PBEsol gives Cu2SbSn (space group Cmmm) a lowest ω_opt(Γ) (< 0 if imaginary) of -61.95 cm-1.